DFT results

Formula  Space group  Case  Theory  Remark  Result
zircon-type HfSiO4  -  Ti incorporated on the Hf sublattice adjacent to a Si-on-Hf antisite, defect charge +1, electron spin 1/2, point symmetry ~C1  r²SCAN on HSE06 geometries  -  combined contribution of all hafnium atoms to the net spin magnetisation -0.01 electrons; combined contribution of all oxygen atoms to the net spin magnetisation 1.03 electrons; combined contribution of all silicon atoms to the net spin magnetisation -0.02 electrons; combined contribution of all titanium atoms to the net spin magnetisation 0.00 electrons
monoclinic HfO2  P21/c  Ti on Hf's site next to Y on Hf's site, charge 0, spin 1/2, about C1 symmetry  r²SCAN on HSE06 geometries  a lower, rearranged state exists  combined contribution of all hafnium atoms to the net spin magnetisation -0.03 electrons; combined contribution of all oxygen atoms to the net spin magnetisation 1.04 electrons; combined contribution of all titanium atoms to the net spin magnetisation -0.02 electrons; combined contribution of all yttrium atoms to the net spin magnetisation 0.01 electrons
ordered Hf0.5Zr0.5O2  Pc  Y incorporated on the Zr sublattice adjacent to Ta incorporated on the Hf sublattice, polar orthorhombic phase, alternating Hf/Zr (001) layers, charge state -1, S = 1/2, approximately C1 symmetry  PBEsol on HSE06 geometries  -  combined contribution of all hafnium atoms to the net spin magnetisation 0.03 electrons; combined contribution of all oxygen atoms to the net spin magnetisation 0.26 electrons; combined contribution of all tantalum atoms to the net spin magnetisation 0.54 electrons; combined contribution of all yttrium atoms to the net spin magnetisation 0.00 electrons; combined contribution of all zirconium atoms to the net spin magnetisation 0.17 electrons